Simulation summary

## 4H-carborundum (space group P63mc), pair made of a substitutional vanadium impurity at the Si site and a C antisite on the Si site, 4H polytype, charge -1, spin 1, on the quasi-cubic site of Si and the quasi-cubic site of Si, about C1 symmetry, nucleus: V with 4 C at 2.01 to 2.05 Å, part of the defect and with the most spin
PBEsol on HSE06 geometries results
remark: transition-metal guests' couplings missed their lab check; the orbital term is left out, and may be large
isotropic ⁵¹V hyperfine coupling constant: -57.0 MHz
A_dip(⁵¹V) (A∥ = A_iso + 2A_dip): 6.11 MHz

## amorphous In-Ga-Zn oxide (In:Ga:Zn = 2:1:2), O atom (bonded to 3 In and 1 Zn at 2.06 to 2.19 Å), defect-free, quenched sample 5
r2SCAN with semicore states results
remark: such values missed their lab check; a learned potential made the glass
¹⁷O NMR quadrupolar coupling parameter C_Q: -2.64 MHz

## Si(100)-(2×1), with one F on each dimer atom, C atom (bonded to H, 2 C and Zr; one of 5 alike) of intact adsorbed ZrCp(NMe2)3, coverage 0.85 per nm²
PBEsol ΔSCF on r2SCAN+rVV10 geometries results
remark: its lab check passed, but had no case like this; at best metastable, as a reacted form is lower
C 1s core-level binding energy (CLBE, from the surface's pre-adsorption vacuum level, aligned to one measured peak): 290.73 eV

## magnesium monoxide (MgO), As at an interstitial site, charge state -1, free-carrier scattering neglected
HSE06 (partly with r2SCAN force constants) + T-matrix and Boltzmann transport results
remark: the same calculation in r2SCAN missed its lab check on dopants that give free carriers; the defect's scattering is probably a little low
n_defect for a 10% reduction in κL at 300 K: 8.7e+18 per cm³
n_defect for a 50% reduction in κL at 300 K: 1.1e+20 per cm³

## W(001)/orthorhombic Hf0.5Zr0.5O2/W(001) stack, O atom (bonded to 2 Zr at 2.17 to 2.28 Å, 1 Hf at 2.21 Å and 1 La at 2.54 Å; bonded to the added La; 4.0 Å into the orthorhombic Hf0.5Zr0.5O2 from the electrode's outer plane that the polarization points towards) at La on Hf's site (2.4 Å into the orthorhombic Hf0.5Zr0.5O2 from the electrode's outer plane that the polarization points towards) in a stack
PBEsol ΔSCF on r2SCAN geometries results
remark: atoms' shifts narrowly missed their lab check; one small model of the interface; the oxide's binding energies are probably too high
O 1s BE (vs. EF, calibrated to one measured line): 531.02 eV

## bixbyite indium sesquioxide, pair made of a substitutional Mo impurity at the In site and a substitutional Ga impurity at the In site, charge +1, spin 1, on the In site with 6 O at a mean 2.18 Å and the In site with 6 O at a mean 2.19 Å, about C1 symmetry, nucleus: In with 6 O at 2.16 to 2.27 Å, 3.38 Å from the atom with the most spin
DD-PBE0 on HSE06 geometries results
¹¹⁵In nuclear quadrupole coupling constant: 179 MHz
integrated spin magnetization in the atom's Voronoi volume: 0.010 electrons

## cubic MgZn7Se8 (space group F-43m), substitutional Re impurity at the Zn site, alloy with ordered site occupancy, 4b crystallographic site with 4 adjacent selenium atoms, 2.47 Å away on average
r²SCAN results
remark: the spin is unsure
m_loc(Re), q = 0, PAW-sphere projection: 3.73 μ_B

## gaseous MnCp(CO)(PF3), name: carbonyl(cyclopentadienyl)(trifluorophosphine)manganese
binary-encounter-Bethe (BEB) theory on G0W0 levels//ωB97X-D3(BJ) results
remark: not checked against measurements; a ground state's spin is unsure
total electron-impact ionization cross section at the peak: 24.8 Å²
peak position of the electron-impact ionization cross section: 89 eV

## a shorted capacitor of wurtzite AlN (0001) between WSi2(110) electrodes, 8 cation planes thick, tetragonal WSi2 strained to fit the film, abrupt single-domain model, polarized from bottom to top, with one N vacancy in the outermost layer at the bottom interface, one per 75 Å², neutral cell
LDA on r2SCAN+rVV10 geometries results
remark: not checked against measurements; an electrode reconstructed
energy of vacancy formation (uncorrected, N2 reservoir at 0 K): 3.41 eV

## rutile tin(IV) oxide (space group P42/mnm), substitutional Mn impurity at the Sn site, charge 0, spin 3/2, about D2h symmetry, nucleus: O with 1 Mn at 1.94 Å and 2 Sn at 2.08 to 2.09 Å, 1.94 Å from the atom with the most spin, mean of 4 alike
r2SCAN on HSE06 geometries results
remark: in a test radical the isotropic part was over 25% off the all-electron value
isotropic ¹⁷O hyperfine constant A_iso: -0.76 MHz
anisotropic part b of the ¹⁷O hyperfine interaction (A∥ = a_iso + 2b): 2.85 MHz

## clean Mo(110) surface, band of the symmetric C-H stretch of CH3 bonded to Al (one mode per cell) at the reacting site after the step AlHMe2 → AlMe2* + H*, 1.1 nm² surface cell
r2SCAN+rVV10 results
remark: not checked against measurements; the product may have lower forms
absolute IR intensity A per cell (E-field perpendicular to the surface): 6.4 km/mol

## hydroxyl-terminated wurtzite ZnO(0001) with bridging OH at a surface density of 5.6 nm⁻², O atom (in CH4GaO; bonded to H and Ga, and to Zn of the surface) of the adsorbed product of the step O-GaMe2* + H2O → O-GaMe(OH)* + CH4 (earlier: GaMe3 binds at O-H and loses Me as CH4), adsorbed at an areal density of 0.92/nm²
PBEsol ΔSCF on r2SCAN+rVV10 geometries results
remark: not checked against measurements; the slab has an unscreened polarization field; the product may have lower forms
XPS chemical shift of O 1s vs. O bonded to 2 H in H2O(g): -4.85 eV

## an O vacancy near the interface of SiO2 on Si0.5Ge0.5(001) strained to Si, 0.9 Å into the Si0.5Ge0.5 from interface 1, total charge 0, reaction: Si-Si + HCl → Si-Cl + H-Si
r2SCAN+rVV10 results
remark: one path at one site in one model; not checked against measurements
EIS − E(site⁰) − E(HCl, gas): 0.29 eV
ETS relative to neutral site + HCl(g): 0.80 eV
formation energy of the final state from the neutral site and gas-phase HCl: -1.01 eV

## reaction Rh(CH2CHCHCH2)(Cp)* → Rh(Cp)* + CH2CHCHCH2* on Rh(111) precovered with 1.9 (Cp) per nm², supercell area of 1.57 nm²
harmonic transition-state theory on r2SCAN+rVV10//rev-vdW-DF2 results
remark: the same calculation in rev-vdW-DF2 missed its lab check on clean surfaces' barriers; the barrier may be too high, as the path starts above the reactants' lowest state; DFT didn't follow the whole path; the slab's lower magnetic state isn't used; may be too fast, as any rise to the separated fragments isn't counted
log10 of the reactive sticking probability at 300 °C, assuming no blocking by the layer: -0.1

## 180° domain wall on the (010) plane of Pca2_1 ZrO2, locally Pbca wall with reversed tetragonal pattern and polar layers in register, biaxial strain -3% across the polar axis
HSE06 on r2SCAN+rVV10 geometries results
remark: not checked against measurements
domain wall energy density: -67.2 mJ/m²
rigid-wall hopping barrier for one step, O staying in its cation tetrahedron: 337.6 mJ/m²

## wurtzite GaN (space group P63mc), In on Ga's site next to interstitial H, charge +1
r²SCAN results
average Bader charge of 2 N atoms 3.4 Å from the defect center: -1.61 e
average Bader charge of 2 N atoms 3.5 Å from the defect center: -1.62 e
average Bader charge of 3 Ga atoms 4.0 Å from the defect center: 1.61 e

## cubic yttrium(III) oxide, substitutional Ge impurity at the Y site, Y site type: 6 × O at mean 2.28 Å, spin polarization 1 μB at q = -2 and 0 μB at q = -3
r²SCAN results
remark: such energies were too low in their lab check
vertical optical transition energy for electron ionization at q = -3: 1.00 eV

## SiO2(101) (α-cristobalite, 4.9 single silanols/nm²), reaction Mg-O-H* + SiCl4 → Mg-O-SiCl3* + HCl (next cycle's ligand exchange; following O-H* + MgCp2 → O-Mg(C5H5)* + CpH and then O-Mg(C5H5)* + H2O → O-Mg(OH)* + CpH; the grafted Mg is bonded to two O and one OH of the surface), cell area 1.63 nm²
RPBE//r2SCAN+rVV10 results
remark: r2SCAN+rVV10 missed its lab check on barriers; a higher saddle may lie on the way; the starting surface has a lower form
activation barrier from an intermediate: 0.18 eV
relative energy of the TS (separated reactants = 0): -0.24 eV
barrier of the reverse reaction (largest minimum-to-saddle energy rise): 0.30 eV
overall ΔE‡ including the desorption step (greatest rise from any state to any that follows it): 0.18 eV

## amorphous ternary oxide containing indium and zinc in a mole ratio of 2 to 1, O atom (neighbours Zn at 1.92 Å (which has 4 O), In at 2.03 Å (3 O), In at 2.18 Å (5 O); 3.89 Å from the defect) at an O vacancy holding one H (charge 0; as H on metal; the missing O was bonded to 3 In; nearest metals In at 1.8 Å, In at 2.3 Å, In at 2.3 Å, Zn at 3.1 Å and In at 3.5 Å)
r²SCAN results
remark: a learned potential made the glass; it may ionize in a larger cell; this form is never the stable one in HSE06
spin-up minus spin-down s-electron count in the atomic PAW sphere: 0.003 electrons
l = 1 projected spin population in the atom's PAW augmentation sphere: 0.050 electrons

## oxygen-vacancy–nitrogen complex near the interface of an amorphous Al2O3 film on amorphous InGa3Zn2O8, 5.2 Å from interface 1 on the amorphous Al2O3 side
r²SCAN results
remark: one site in one model; one charge is only metastable; the defect moves or rebonds away from this site; includes a wider rearrangement of the stack; the same calculation in HSE06 missed its lab check
(+5/+4) charge transition level above the VBM of amorphous InGa3Zn2O8: 0.17 eV
(+5/+3) charge transition level above the VBM of amorphous InGa3Zn2O8: 0.26 eV

## ZrSSe (Se-Zr-S from the bottom) on HfSe2 bilayer as its top layer slides from the AbC AcB into the AbC BaC stacking, site letters run upward, cations lowercase and anions uppercase, layers constrained to equal in-plane lattice constants
r2SCAN+rVV10 results
remark: not checked against measurements
a-axis lattice constant: 3.741 Å
HfSe2 layer biaxial strain: -0.20 %
biaxial mismatch strain in the ZrSSe (Se-Zr-S from the bottom) layer: 0.21 %
magnitude of the electrostatic potential step across a lone ZrSSe layer on this lattice: 0.076 V
change in electrostatic potential difference across the slab (vacuum above minus vacuum below): -132.2 mV
switchable out-of-plane polarization P_2D (half the absolute change in dipole per area): 0.585 pC/m

## extra Ge atom in H-free amorphous silicon oxycarbide with 9% C, EF = E_CBM − Eg/2
DD-PBE0 on r2SCAN geometries results
remark: not checked against measurements; the glass is a bond-switching model; no lower charge was tried
energetically favored charge state: 0.00 e

## Hf-doped BaZrO3 perovskite (2 Hf replacing Zr per 8 f.u.), one quasi-random cell, stress-free, space group Cmcm
r2SCAN+rVV10 results
remark: not checked against measurements; its symmetry isn't settled
ECN of Hf: 6
max. Hf displacement from ideal site: 0.00 Å
average distance from Zr to its bonded neighbors: 2.096 Å
minimum bond length around Zr: 2.092 Å
ECN of Zr: 6
max. Zr displacement from ideal site: 0.00 Å

## amorphous indium gallium zinc oxide with an atomic ratio of In:Ga:Zn = 2:1:3, O atom (neighbours Zn at 1.94 Å (which has 4 O), Zn at 2.00 Å (4 O), In at 2.14 Å (5 O), Zn at 2.18 Å (4 O); 2.32 Å from the defect) at an O vacancy holding two H (charge 0; as two H on metals; the missing O was bonded to 3 In and 1 Zn; nearest metals In at 2.0 Å, Zn at 2.3 Å, In at 2.5 Å, In at 2.5 Å and Zn at 2.6 Å)
r²SCAN results
remark: such values missed their lab check; a learned potential made the glass
¹⁷O NMR quadrupolar coupling parameter C_Q: 2.15 MHz
electric field gradient asymmetry parameter: 0.51

## otherwise clean GaAs(110), reaction CH3* + H* → CH4(g) (recombinative desorption) at two bonded surface atoms (In-CH3 and As-H), 1.35 nm² cell
transition-state theory on HSE06-D3(BJ)//r2SCAN+rVV10 results
remark: r2SCAN+rVV10 missed its lab check on barriers; a higher saddle may lie on the way
log10 of the rate constant in s⁻¹ at 400 °C: 1.0
log10 of the rate constant in s⁻¹ at 550 °C: 3.2
log10 of the rate constant in s⁻¹ at 700 °C: 4.7

## bare Cu(111), O atom (in C10H14CuO4; bonded to C and Cu; one of 2 alike) of the adsorbed product of the step Cu(acac)2 → Cu(acac)* + acac*, coverage 1.14 per nm²
r2SCAN on r2SCAN+rVV10 geometries results
remark: the product may have lower forms
Bader charge on O in the ground state: -1.20 e
net Bader charge of the core-ionized oxygen atom, core-hole charge included: -0.75 e
gain in QTAIM electron population of the adsorbate due to the core hole (exaggerates the charge transfer): 0.71
difference between the highest and lowest initial-state O 1s shifts of like atoms: 0.09 eV

## the reaction H2O* → OH* + H* on Ru(10-15) precovered with 1.8 PhEt per nm², 1.69 nm² cell, PhEt: ethylbenzene
rev-vdW-DF2 results
d(O–H) at the transition state for the bond being cleaved: 1.38 Å
modulus of the imaginary harmonic frequency of the transition structure on a rigid slab: 1126 cm^-1
net Bader charge of the adsorbate at the transition state: -0.37 e
zero-point energy correction to the forward activation energy: -0.19 eV

## amorphous Ga-Zn oxide (Ga:Zn = 1:5), O atom (bonded to 1 Ga and 2 Zn; 3.18 Å from the defect) at an O vacancy holding one H (charge -1; as H on metal; the missing O was bonded to 5 Zn; nearest metals Zn at 2.0 Å, Zn at 2.0 Å, Zn at 2.2 Å, Zn at 2.4 Å and Zn at 2.5 Å)
LAK on r2SCAN geometries results
remark: such values missed their lab check; a learned potential made the glass; it may ionize in a larger cell; metals trap two of the electrons, and in HSE06 such forms are almost never as stable as charge +1
¹⁷O NMR quadrupolar coupling parameter C_Q: 4.05 MHz

## cubic hafnium(IV) carbide (HfC) (space group Fm-3m), stretched along [111], otherwise unconstrained
PBEsol results
σ_true at 15% tensile strain: 56.5 GPa

## amorphous indium gallium zinc oxide with an atomic ratio of In:Ga:Zn = 1:3:2, O atom (bonded to 1 In and 2 Ga; 3.49 Å from the defect) at an O vacancy (charge +2; the missing O was bonded to 3 Ga; nearest metals Ga at 1.9 Å, Ga at 2.1 Å, Ga at 2.4 Å, Ga at 3.3 Å and Ga at 3.3 Å)
LAK on r2SCAN geometries results
remark: such values missed their lab check; a learned potential made the glass; includes a lasting rearrangement of the glass
¹⁷O NMR quadrupolar coupling parameter C_Q: 3.55 MHz

## amorphous ternary oxide containing indium and gallium in a mole ratio of 2 to 1, O atom (bonded to 2 In and 2 Ga; 3.38 Å from the defect) at an O vacancy holding one H (charge -1; as H on metal; the missing O was bonded to 4 In; nearest metals In at 2.0 Å, In at 2.2 Å, In at 2.4 Å, In at 2.6 Å and Ga at 3.4 Å)
r²SCAN results
remark: such values missed their lab check; a learned potential made the glass; it may ionize in a larger cell; metals trap two of the electrons, and in HSE06 such forms are almost never as stable as charge +1; includes a lasting rearrangement of the glass; the sign means little, as η is near 1
¹⁷O NMR quadrupolar coupling parameter C_Q: -3.02 MHz
electric field gradient asymmetry parameter: 0.93

## Si3≡C• dangling bond near the SiO2/4H-SiC polar-face interfaces, model 3, 0.7 Å into the 4H-SiC from interface 2, the C face, (000-1), of 4H-SiC against SiO2, total charge +1, reaction: C-H → bare C + H in a nearby bond
HSE06 results
remark: one path at one site in one model; the bonds that change differ from those named; the products have a lower arrangement; this method missed its lab check
energy of the final state relative to the neutral passivated site alone and a hole at the valence edge of 4H-SiC: 2.45 eV